Computed values

PBE predicts that a sheet of Cu4S3O (remark: doubtful: the average over energy may be far from the value at the Fermi level itself, and can even change the other way) has a density of states N(E) averaged over approximately EF ± 0.4 eV of 0.418 states/eV per atom. revPBE predicts that a freestanding sheet of SnGe2Bi3Sb3Se12 has a density of states N(E) averaged over approximately EF ± 0.4 eV of 0.140 states/eV per atom. r2SCAN+SOC gives lautite (CuAsS) (Pnma) a density of states N(E) averaged over approximately EF ± 0.4 eV of 0.070 states/eV per atom. LDA gives In2Zn (I4/mcm) a density of states N(E) averaged over approximately EF ± 0.4 eV of 0.399 states/eV per atom.